Computed values

SiN2 (Pa-3), F substituting for N, 1 in 16; LDA (remark: doubtful: it includes the strain energy of another functional's geometry); ΔE_sub 0.37 eV
HfFe6Ga6 (#71), neutral gallium vacancy (VGa) (site 3 of 3), 26-atom host supercell; PBEsol+DMFT; highest long-lived on-site d-electron moment in the paramagnetic (PM) phase 1.756 μ_B; largest instantaneous d-electron local moment 2.314 μ_B
NbV3S12 (P1); MACE-MPA-0 (machine-learned potential) (remark: doubtful: it includes the strain energy of another functional's geometry); formation energy from the elements -0.61 eV/atom
Ga5SnP2As2Sb2 (#1), closely spaced dopants; HSE06 (remark: doubtful: it includes the strain energy of another functional's geometry); pair binding energy (negative = bound) -0.313 eV
Ba2MgAu6Si (#166), (11-20) facet, film 13.5 angstroms in thickness; r2SCAN; calculated VBM–CBM gap 0.00 eV
Rb3TlTa2S2Br10 (Pmm2); r2SCAN (remark: doubtful: the cell and its end members may not have kept one structure); formation energy referenced to the I4mm phases of Tl2TaSBr5 and Rb2TaSBr5 0.724 meV per atom
CaSn2S5 (#59), freestanding sheet, 3L; optB88-vdW; CBM effective mass 0.28 m_e
Ta6WC7 (#2), neutral interstitial boron (B(i)), 42-atom host supercell; r2SCAN; N(E) within ~0.4 eV of EF 0.308 states/eV per atom
ordered W0.5Mo0.5Ge2 (#65), (010) facet, film 12.3 angstroms in thickness; r2SCAN; work function φ 4.51 eV
CoI3 (R-3), sheet, 2 layers; rVV10; energy of cleavage 0.35 J/m²
Cd3Zn2S2Te3 (#160), (11-20) facet, film 6.4 angstroms in thickness; r2SCAN; γ_surf 0.25 J/m²
ZrPt5As (#123), neutral platinum-on-zirconium antisite defect (PtZr), 28 atoms per supercell, pure elements as reference; r2SCAN; defect formation enthalpy ΔHf 4.25 eV
Ta2MoWS8 (Pmm2); r2SCAN+rVV10; atomic volume 18.8 Å³/atom
Mn2Ag13Bi6O18 (#160), closely spaced dopants; PBEsol; N(E) within ~0.4 eV of EF 0.164 states/eV per atom; spin polarisation of the electronic states near the Fermi level 20.19 %; total magnetic moment per cell 4.713 μ_B; largest on-site spin moment 1.875 μ_B; pair binding energy (negative = bound) 0.714 eV
Ti4Co7Ge6 (#229), tungsten atom occupying a germanium lattice site (WGe), sublattice concentration 1/12; HSE12s; N(E) within ~0.4 eV of EF 0.385 states/eV per atom
CoCuAl (#156), neutral cobalt-on-aluminum antisite defect (CoAl), 27-atom host supercell; PBEsol; N(E) within ~0.4 eV of EF 0.861 states/eV per atom; spin polarisation of the electronic states near the Fermi level -39.88 %; total magnetic moment per cell 9.534 μ_B; largest on-site spin moment 1.167 μ_B
CoNi5 (P4/mmm), (101) surface, 11.9 Å film; CHGNet 0.3.0 (machine-learned potential); γ_surf 1.96 J/m²
HgGa4Sb4Se (R3m), Ge substituting for Ga (site 4 of 4), 1 in 16; PET-OMAD-S+D3(BJ) (machine-learned potential); ΔE_sub 0.58 eV
NaHF2 (Pnnm), neutral Na vacancy, 32-atom cell, from the pure elements; SevenNet-0 (machine-learned potential); defect formation enthalpy ΔHf 4.55 eV
HfTaS2Te2 (P3m1), neutral Ta-on-Te antisite (next to 3 Ta), 24-atom cell, from the pure elements; rev-vdW-DF2; defect formation enthalpy ΔHf 2.94 eV
Li2InAlSe4 (#121); r2SCAN; lattice parameter a 5.692 Å; unit cell dimension c 12.07 Å
Sc3InAl3N7 (Cm), neutral Al vacancy (site 3 of 3), 42-atom cell; Hartree-Fock; total magnetic moment per cell 3 μ_B; largest on-site spin moment 0.780 μ_B
LaYO3 (#148); LDA; atomic volume 15.3 Å³/atom
KNiRhCl6 (#149), neutral nickel-on-chlorine antisite defect (NiCl), 27-atom host supercell; WC; calculated widest gap in the density of states around EF 0.234 eV; calculated ε(lowest unoccupied) − ε(highest occupied) 0.168 eV
Hf2Ge (#140), vanadium atom occupying a germanium lattice site, sublattice concentration 1/8; PBEsol; ΔE_sub 3.21 eV
Ti3Rh (#63), (001) facet, film 17.5 angstroms in thickness; PET-OMAD-S (machine-learned potential); γ_surf 2.00 J/m²
ordered Hf1.5Ti0.5Pt3 (#38); r2SCAN; ρ 17.03 g/cm³; average nearest-neighbor distance 2.720 Å; lattice parameter a 4.846 Å; b-axis lattice constant 4.838 Å; unit cell dimension c 14.59 Å; average distance from Hf to its 14 nearest neighbors 3.022 Å
NaScIn2Cl6 (#146), mercury atom occupying an indium lattice site (HgIn) (site 2 of 2), sublattice concentration 1/8; HSE06; calculated widest gap in the density of states around EF 2.316 eV; calculated ε(lowest unoccupied) − ε(highest occupied) 1.276 eV; total magnetic moment per cell 1 μ_B; largest on-site spin moment 0.496 μ_B
TaWGe2Si2 (#123), neutral silicon-on-germanium antisite defect (SiGe), 24 atoms per supercell, pure elements as reference; PET-MAD-S 1.6 (machine-learned potential); defect formation enthalpy ΔHf -0.49 eV
wakefieldite (YVO4); HSE06; calculated widest gap in the density of states around EF 4.450 eV; calculated ε(lowest unoccupied) − ε(highest occupied) 4.450 eV; vs measured: optical gap 4.0 eV (absorption edge, approximate)
Mn2FeCo (I-4m2), (100) surface, 6.9 Å film; PBEsol (remark: doubtful); magnetization M 1.42 μ_B/atom
NdNi2B2C (#139), neutral neodymium vacancy (VNd), 30 atoms per supercell, pure elements as reference; r2SCAN (remark: doubtful: it includes the strain energy of another functional's geometry); defect formation enthalpy ΔHf 3.97 eV